DFT results

r2SCAN+rVV10 run on layered hexagonal (held flat) AlN with Sr on 8.33% of the cation sites and Ge on 8.33% of the cation sites, stress-free, one quasi-random Al40Sr4Ge4N48 cell (remark: not checked against measurements) finished: lattice constant a = 3.374 Å, lattice constant c = 4.289 Å
DFT-PBEsol run on wurtzite ZnO with 8.33% Na and 8.33% Sc on the cation sublattice, zero pressure, one Zn40Na4Sc4O48 SQS, single-domain state (remark: not checked against measurements) finished: elastic constant C11 = 181 GPa, elastic constant C12 = 113 GPa, elastic constant C13 = 98 GPa, elastic constant C33 = 164 GPa, elastic constant C44 = 34 GPa
B3LYP-D4/C-PCM run on transition state 2 for aqueous-phase rupture of the Si–O bond by H₂O in a Si(OSiH3)F2-OSiH3 cluster representing SiO2, 6 further explicit waters, in pure water, associative path; at this point: 2 H transfers finished: Si-O distance (bond to the leaving group) = 1.651 Å, magnitude of the imaginary frequency = 453 cm-1
DFT-PBEsol run on cobalt (20-23) surface in P6_3/mmc, unreconstructed stepped surface, (10-11) terraces with closely spaced top two planes, PBEsol minimum-energy edge termination with 7-fold coordinated Co as its least coordinated atom (remark: not checked against measurements) finished: work function = 4.75 eV; vs experiment: Co (hcp, P63/mmc): work function 5 eV